Simulation summary

Calculations on Ge–Ge oxidation in Ge(GeH3)2F–GeH3 (Ge cluster model) by HO2⁻(aq) (with 3 extra water molecules treated explicitly, 1 mol L⁻¹ etchant, oxidation via a multistep mechanism) with r²SCAN-D4/SMD//B3LYP-D4 (remark: this method missed its lab check; ωB97M-V's barriers for Ge and SiGe are far above those from measured etch rates) yield an overall free-energy barrier ΔG‡ (25 °C, largest climb from the reactants or any earlier minimum) of 37.2 kJ/mol and a log₁₀(k_TST/s⁻¹) per bond (25 °C, [etchant] = 1 M) of 6.3.
With LC-ωPBE-D3(BJ)/SMD//B3LYP-D4, we obtain for the aqueous cleavage of the Ge-Ge bond of GeH2(GeH3)-GeH3 (a cluster model of germanium) by HF with acetic acid (3 further explicit waters, etchant at 1 mol/L, its parts already together, direct path with no adduct) (remark: this method missed its lab check; ωB97M-V's barriers for Ge and SiGe are far above those from measured etch rates) an overall free-energy barrier ΔG‡ (25 °C, largest climb from the reactants or any earlier minimum) of 165.7 kJ/mol and a log10 k (Eyring, per bond, k in s⁻¹, 25 °C, 1 M preassociated etchant) of -16.2.
Calculations on the aqueous cleavage of the Si-Cl bond of Si(OSiH3)2(OH)-Cl (a cluster model of SiO2 with leftover Cl) by acid hydrolysis with H3O⁺ (associative pathway, 3 additional explicit waters, etchant concentration 1 mol/L) with ωB97M-V/SMD//B3LYP-D4 (remark: this method missed its lab check; probably too high, as the hydronium must stay beside the bond) yield an overall free-energy barrier ΔG‡ (25 °C, largest climb from the reactants or any earlier minimum) of 69.6 kJ/mol, a log₁₀(k_TST/s⁻¹) per bond (25 °C, [etchant] = 1 M) of 0.6 and a log_10 of the per-bond second-order Eyring rate constant (M⁻¹ s⁻¹) at 25 °C in the dilute limit of 0.6.
With r²SCAN-D4/SMD//B3LYP-D4, we obtain for Si–O bond cleavage in SiF3-OSi(OH)3 (a cluster model of SiO2) by HCl in aqueous solution (3 additional explicit water molecules, 1 M preassociated etchant, associative pathway) (remark: this method missed its lab check) an overall free-energy barrier ΔG‡ (25 °C, largest climb from the reactants or any earlier minimum) of 74.9 kJ/mol and a log10 k (Eyring, per bond, k in s⁻¹, 25 °C, 1 M preassociated etchant) of -0.3.
With LC-ωPBE-D3(BJ)/SMD//B3LYP-D4, we obtain for the aqueous cleavage of the Si-O bond of Si(OH)3-OAs(OH)2 (a cluster model of arsenic-doped oxide) by water (3 further explicit waters, in pure water, associative path) (remark: this method missed its lab check) an overall free-energy barrier ΔG‡ (25 °C, largest climb from the reactants or any earlier minimum) of 75.7 kJ/mol and a log10 of the Eyring rate constant per bond (s⁻¹) in pure water at 25 °C of -0.5.
With PBE0-D3(BJ)/SMD//B3LYP-D4, we obtain for the aqueous cleavage of the Si-Cl bond of Si(OSiH3)(OH)2-Cl (a cluster model of SiO2 with leftover Cl) by HF (associative pathway, 3 additional explicit waters, etchant concentration 1 mol/L) (remark: this method missed its lab check) an overall free-energy barrier ΔG‡ (25 °C, largest climb from the reactants or any earlier minimum) of 45.7 kJ/mol and a log₁₀(k_TST/s⁻¹) per bond (25 °C, [etchant] = 1 M) of 4.8.
Calculations on aqueous-phase silicon–nitrogen bond hydrolysis assisted by HF in silicon nitride modeled as the SiF3-NHSiH3 cluster (associative pathway, 3 additional explicit waters, etchant concentration 1 mol/L) with ωB97M-V/C-PCM//B3LYP-D4 (remark: this method missed its lab check; another path, with a much lower barrier, may be taken instead; rough, as its top isn't a saddle; ωB97M-V's Si-N barriers are far below those from measured etch rates) yield an overall free-energy barrier ΔG‡ (25 °C, largest climb from the reactants or any earlier minimum) of 36.1 kJ/mol and a log₁₀(k_TST/s⁻¹) per bond (25 °C, [etchant] = 1 M) of 6.5.
Calculations on the acid hydrolysis of the Si-O bond in Si(OCH3)2(CH2CH2CH3)-OCH3 by aqueous H3O⁺ (associative pathway, 3 additional explicit waters, etchant concentration 1 mol/L) with ωB97M-V/SMD//B3LYP-D4 (remark: this method missed its lab check; probably too high, as the hydronium must stay beside the bond) yield an overall free-energy barrier ΔG‡ (25 °C, largest climb from the reactants or any earlier minimum) of 83.1 kJ/mol, a log₁₀(k_TST/s⁻¹) per bond (25 °C, [etchant] = 1 M) of -1.8 and a log_10 of the per-bond second-order Eyring rate constant (M⁻¹ s⁻¹) at 25 °C in the dilute limit of -1.8.